Computed values

With ωB97M(2)//PBE0-D3(BJ), we obtain for the gas-phase reaction MoO3 → MoO2 + O (remark: not checked against measurements) a 298 K enthalpy of reaction of 586.7 kJ/mol. With r2SCAN, we obtain for an In atom (bonded to 5 O and 1 H; to 6 O without the defect; 2.13 Å from the defect) at an O vacancy holding two H (charge 0; as two H on metals; the missing O was bonded to 2 In, 1 Ga and 1 Zn; nearest metals Ga at 2.0 Å, In at 2.4 Å, Zn at 2.4 Å, In at 2.5 Å and In at 3.2 Å) in amorphous In-Ga-Zn oxide (In:Ga:Zn = 4:1:1) (remark: such values missed their lab check, which had only other elements; a learned potential made the glass) a ¹¹⁵In nuclear quadrupole coupling constant (C_Q) of 238 MHz and a η (EFG) of 0.63. With r2SCAN+rVV10, we obtain for Hf0.5Zr0.5O2 in the polar orthorhombic Pca2_1 structure with La replacing 6.25% and Ge replacing 3.12% of the cations, charge-balanced by vacancies on 1.56% of the O sites (stress-free, single Zr15Hf14La2GeO63 special quasirandom structure, collective polarization reversal through the Pbcm intermediate with oxygen crossing the cation planes) a VTS per cation of 33.69 Å³ and a calculated VBM–CBM gap (at the transition state) of 4.06 eV. Calculations on a pair of neutral F and As atoms in vacuum (energies in the center-of-mass system, collision at zero impact parameter, lowest state found) with scalar-relativistic CCSD(T) (remark: not checked against measurements; less sure, as one determinant describes the pair poorly) yield a r_min at 3000 eV of 0.2736 Å. Calculations on vacancy-assisted Li migration in TiN (titanium(III) nitride) (Fm-3m, #225) (replacing titanium, with a titanium-site vacancy as its partner) with r2SCAN yield a net atomic charge of Li from Bader analysis, lowest-energy state of 0.88 e, a magnetic moment of Li in the lowest-energy state of 0.0 μB, a defect relaxation volume in the ground state of -5.1 Å³ and a shortest Li–N interatomic distance in the most stable configuration of 2.14 Å. Calculations on an In atom (bonded to 5 O; to 6 O without the defect; 3.91 Å from the defect) at an O vacancy holding one H (charge +1; as H on metal; the missing O was bonded to 2 Ga and 1 Zn; nearest metals Ga at 1.9 Å, Zn at 1.9 Å, Ga at 2.4 Å, Ga at 2.4 Å and Ga at 3.4 Å) in amorphous 2:1:1 indium-gallium-zinc oxide with r2SCAN (remark: not checked against measurements; a learned potential made the glass; without the cell's charged background, about 0.2 eV higher per unit of positive charge; with the core hole its sign may differ) yield an In 1s BE shift (initial state only) vs. mean In BE of the defect-free film of 0.23 eV and an In 1s binding energy shift without final-state effects, relative to the same atom in the absence of the defect of 0.06 eV. Calculations on N occupying the oxygen site in a-Ga2O3 (O site, pre-defect bonds to Ga of 1.84/1.84/1.91 Å, EF = EC, vs. ½N2 and ½O2) with HSE06 (remark: a learned potential made the glass; not checked against measurements, and a related check on crystals missed; one site in one model; may include the glass's own relaxation) yield a formation energy of the defect in the +1 charge state of 6.66 eV and a formation energy of the defect in the -1 charge state of 2.68 eV. With scalar-relativistic LDA, we obtain for an isolated pair of neutral He and Tl atoms (lowest electronic state found, relative to the separate atoms) (remark: not checked against measurements; lacks spin-orbit coupling, which matters here) an interatomic potential energy U(r) at r = 2 Å of 0.442 eV, an interatomic potential energy U(r) at r = 2.2 Å of 0.153 eV, an interatomic potential energy U(r) at r = 2.4 Å of 0.025 eV, an interatomic potential energy U(r) at r = 2.6 Å of -0.025 eV and an interatomic potential energy U(r) at r = 2.8 Å of -0.039 eV. With r2SCAN+rVV10, we obtain for Ti-doped t-HfO2 (P42/nmc, 6.25% Ti on cation sites) (in-plane lattice fixed to the polar phase's (001) plane at 0% biaxial strain, most stable orientation of this phase, one Hf30Ti2O64 special quasirandom structure) (remark: the tetragonal cell is distorted, and is tetragonal only on average) a CN_eff(Ti) of 4.9, a mean bond distance of Ti to its bonded neighbours of 1.924 Å, a CN_eff(Hf) of 6.4, a mean bond distance of Hf to its bonded neighbours of 2.122 Å, a CN_eff(O) of 3.2 and a mean bond distance of O to its bonded neighbours of 2.107 Å. Calculations on a vdW heterojunction of 1L SnSe2 on 1L ZrSe2 with antiparallel AbC-BaC stacking order (stacking listed bottom to top, anions in uppercase, layers strained to a common in-plane lattice constant) with rev-vdW-DF2 (remark: not checked against measurements; sensitive to the choice of valence shells) yield an energy referenced to the AbC AcB stacking order of 15.72 meV per unit cell and an interlayer distance between facing atomic planes of 3.086 Å. Calculations on the reaction SiCl3N(C(CH3)(NCH3))(CH3)* → Me-amd* + SiCl3* on Ni/Si-terminated NiSi(111) (Me-amd: N,N'-dimethylacetamidinate) with harmonic transition-state theory on r2SCAN+rVV10//rev-vdW-DF2 (remark: the same calculation in rev-vdW-DF2 missed its lab check on barriers; a lower, chelated state may have been missed; only an estimate, as no saddle converged) yield a base-10 logarithm of the forward reaction rate constant in s⁻¹ at 200 °C of 5.1, a base-10 logarithm of the forward reaction rate constant in s⁻¹ at 300 °C of 6.6 and a base-10 logarithm of the forward reaction rate constant in s⁻¹ at 400 °C of 7.7. With RPBE//r2SCAN+rVV10, we obtain for the reaction O-H* + TaCl5 → O-TaCl4* + HCl (first ligand exchange) on α-cristobalite SiO2(101) with single silanols (one OH per surface Si) at 4.9 per nm² (surface cell area 1.63 nm²) (remark: r2SCAN+rVV10 missed its lab check on barriers) a transition-state energy relative to the adsorbed state of 0.58 eV, an apparent activation energy (TS relative to the separated reactants) of 0.77 eV, an Eb,rev from an intermediate state of 0.56 eV and an effective energy barrier including the desorption step (largest climb from any state to any later state) of 0.77 eV.